DFT results

r²SCAN run on Zr2Ru3Ir (space group P63/mmc) finished: atomic volume = 16.4 Å^3/atom